Formula  Symmetry  Case  Theory  Remark  Surface energy γ [J/m²]
Li2O  P42/mnm, tetragonal  (1 0 0) face, 10.7 Å film  HISS  doubtful: it includes the strain energy of another functional's geometry  0.92